Computed values

## Bi2MgP2Pt7 in I4/mmm
r2SCAN meta-GGA results
calculated E_gap with SO coupling: 0.00 eV

## Eu3O10Os2 in C2/m
r2SCAN meta-GGA results
Drude plasma frequency: 0.65 eV
RMS Fermi velocity: 0.48 ×10⁵ m/s
ρλ: 63.8 ×10⁻¹⁶ Ω m²
lowest plasma frequency ω_p: 0.57 eV
maximum plasma frequency: 0.69 eV
ρλ product along the best axis: 57.1 ×10⁻¹⁶ Ω m²

## CoCu2F6 in C2/m
r²SCAN+U results
dE_g/dP: -20.5 meV/GPa
calculated band gap volume deformation potential: 1.24 eV
calculated logarithmic volume derivative of the minimum direct bandgap: 1.56 eV
normalized volume derivative of the magnetic moment, (V/M)(dM/dV): 0.00
K: 60.3 GPa

## MgZr3PdPt2Al2 in Amm2
r2SCAN meta-GGA results
bulk modulus: 145 GPa